DFT results

r²SCAN predicts that monoclinic LiOH·H2O in C2/m, #12 has a calculated density of 1.55 g/cm³ and an energy above the lowest-energy combination of other phases of -18 meV per atom. In the lab, it shows a density of 1.51 g/cm³ (293 K). r²SCAN gives tetragonal ZrNiBC in P4/nmm, #129 a calculated density of 6.73 g/cm³, an energy above the lowest-energy combination of other phases of -14 meV per atom, an E_coh of 6.74 eV/atom and a DOS at EF of 0.47 per eV per atom. PBE gives orthorhombic barium zinc fluoride in Cmc21, #36 a calculated density of 4.92 g/cm³, an energy above the lowest-energy combination of other phases of -7 meV per atom and an E_coh of 4.37 eV/atom. PBE gives orthorhombic CsB2F7 in Imm2, #44 a calculated density of 2.31 g/cm³, an energy above the lowest-energy combination of other phases of 14 meV per atom and an E_coh of 5.07 eV/atom. r²SCAN predicts that tetragonal CrV2O4 in I41md, #109 has a calculated density of 5.36 g/cm³, an energy above the lowest-energy combination of other phases of 56 meV per atom and an E_coh of 5.87 eV/atom. r²SCAN gives hexagonal ScRhBi in P-62m, #189 a calculated density of 9.78 g/cm³, an energy above the lowest-energy combination of other phases of 43 meV per atom, an E_coh of 4.61 eV/atom and a DOS at EF of 0.51 per eV per atom. r2SCAN+U+rVV10 gives monoclinic CoTcCl5 in C2/m, #12 a calculated density of 3.55 g/cm³ and an energy above the lowest-energy combination of other phases of 22 meV per atom. PBE predicts that orthorhombic HfFe2Si2 in Pbcm, #57 (NM calculation) has a calculated density of 8.82 g/cm³, an E_coh of 5.71 eV/atom and a DOS at EF of 0.62 per eV per atom. r2SCAN+rVV10 predicts that LaPtAu in Imm2 has a calculated density of 12.88 g/cm³, an E_coh of 5.68 eV/atom and a DOS at EF of 0.532 per eV per atom. PBE gives trigonal Eu8O9Br2 in P-3m1, #164 a calculated density of 7.00 g/cm³, an energy above the lowest-energy combination of other phases of 95 meV per atom, an E_coh of 5.17 eV/atom and a DOS at EF of 2.22 per eV per atom. r²SCAN predicts that cubic HfNi4Cd in F-43m, #216 has a calculated density of 11.07 g/cm³, an energy above the lowest-energy combination of other phases of -1 meV per atom, an E_coh of 4.68 eV/atom and a DOS at EF of 0.70 per eV per atom. r²SCAN predicts that half-Heusler LuNiBi in F-43m, #216 has a calculated density of 11.47 g/cm³, an energy above the lowest-energy combination of other phases of -83 meV per atom and an E_coh of 4.45 eV/atom. r²SCAN predicts that monoclinic Na2CrCl4 in P21/c, #14 has a calculated density of 2.53 g/cm³, an energy above the lowest-energy combination of other phases of 5 meV per atom and an E_coh of 3.34 eV/atom. PBE gives Re3S2Br2Cl3 in C2/m a calculated density of 3.66 g/cm³, an energy above the lowest-energy combination of other phases of -49 meV per atom and an E_coh of 4.33 eV/atom. PBE gives rhombohedral La2Pt9B6 in R-3m, #166 a calculated density of 13.53 g/cm³, an E_coh of 6.16 eV/atom and a DOS at EF of 0.33 per eV per atom. r2SCAN+rVV10 predicts that EuInBS3 in P-6 has a calculated density of 4.40 g/cm³ and an E_coh of 4.44 eV/atom. r2SCAN+U gives orthorhombic CsNiO2 in Cmce, #64 a calculated density of 4.92 g/cm³ and an energy above the lowest-energy combination of other phases of 47 meV per atom. PBE predicts that hexagonal Sr3SbTe2 in P63/mcm, #193 (NM calculation) has a calculated density of 4.61 g/cm³, an E_coh of 3.41 eV/atom and a DOS at EF of 0.36 per eV per atom. r²SCAN gives monoclinic Li3Al2H8(BH4) in P21, #4 a calculated density of 0.73 g/cm³, an energy above the lowest-energy combination of other phases of 35 meV per atom and an E_coh of 2.80 eV/atom. PBE gives orthorhombic K2PtPb in Cmcm, #63 a calculated density of 5.79 g/cm³, an energy above the lowest-energy combination of other phases of 95 meV per atom, an E_coh of 2.65 eV/atom and a DOS at EF of 0.81 per eV per atom. r2SCAN+rVV10 predicts that PbCu2Cl6 in P21 has a calculated density of 4.14 g/cm³, an energy above the lowest-energy combination of other phases of 45 meV per atom and an E_coh of 3.12 eV/atom. r2SCAN+rVV10 gives Th2Te5 in P42/nmc a calculated density of 8.51 g/cm³, an energy above the lowest-energy combination of other phases of 17 meV per atom, an E_coh of 4.88 eV/atom and a DOS at EF of 0.14 per eV per atom. r2SCAN+rVV10 gives trigonal PoTe in P3221, #154 a calculated density of 7.81 g/cm³, an energy above the lowest-energy combination of other phases of -3 meV per atom and an E_coh of 2.50 eV/atom. PBE gives trigonal SrYb2F6 in P-3m1, #164 a calculated density of 6.49 g/cm³, an energy above the lowest-energy combination of other phases of 4 meV per atom, an E_coh of 5.07 eV/atom and a DOS at EF of 0.47 per eV per atom. r²SCAN gives tetragonal AgCd2GaTe4 in I-42m, #121 a calculated density of 5.76 g/cm³, an energy above the lowest-energy combination of other phases of 5 meV per atom and an E_coh of 2.56 eV/atom. r²SCAN gives monoclinic thallium zinc phosphate in P21, #4 a calculated density of 5.75 g/cm³, an energy above the lowest-energy combination of other phases of -24 meV per atom and an E_coh of 4.61 eV/atom. r2SCAN+rVV10 gives hexagonal Mn2FeSe3 in P63/mcm, #193 a calculated density of 5.88 g/cm³, an energy above the lowest-energy combination of other phases of 69 meV per atom and an E_coh of 4.00 eV/atom. PBE predicts that Mg2Si in Fm-3m has a calculated density of 1.98 g/cm³, an energy above the lowest-energy combination of other phases of -50 meV per atom and an E_coh of 2.68 eV/atom. When Mg2Si (Fm-3m) is measured, the density is 1.94 g/cm³ (300 K). r2SCAN+rVV10 gives monoclinic Bi2RhS4Cl in C2/m, #12 a calculated density of 6.42 g/cm³, an energy above the lowest-energy combination of other phases of 36 meV per atom and an E_coh of 3.69 eV/atom. r2SCAN+U gives monoclinic KFeAs2O7 in P21, #4 a calculated density of 3.86 g/cm³ and an energy above the lowest-energy combination of other phases of 19 meV per atom. Experimentally, KFeAs2O7 (P-1) has a density of 3.799 g/cm³ (single crystal, calculated from X-ray cell, X-ray diffraction). r²SCAN predicts that tetragonal PrB2C2 in P4/mbm, #127 has a calculated density of 5.47 g/cm³, an energy above the lowest-energy combination of other phases of -102 meV per atom and a DOS at EF of 0.19 per eV per atom. r²SCAN predicts that rhombohedral strontium hexafluoroplumbate in R-3, #148 has a calculated density of 6.27 g/cm³ and an E_coh of 4.15 eV/atom.